one added water molecule (whole or as two hydroxyls) in amorphous In-Zn oxide (In:Zn = 1:3), at a site beside a void where it rests at charge 0 as two hydroxyls, with O bonded to Zn at 1.95 Å, In at 2.12 Å, and O bonded to Zn at 1.94 Å, Zn at 2.03 Å, In at 2.24 Å, Fermi level at the conduction band minimum, against water vapour by r2SCAN (remark: a learned potential made the glass; not checked against measurements, and a related check on crystals missed; without dispersion; one site in one model) -> energy of formation for charge state 0 -0.79 eV